Calculations on S8V5 in C2/m with spin-polarised G₀W₀@HSE06 (with r2SCAN+U's spin-orbit coupling added) yield a splitting between majority- and minority-spin CBMs (HSE06-based G0W0, SOC included) of 0.00 eV, a G0W0(HSE06) quasiparticle gap including SOC of 0.95 eV and an energy of the lowest unoccupied d state above the CBM (G0W0 on HSE06, with SOC) of 0.00 eV.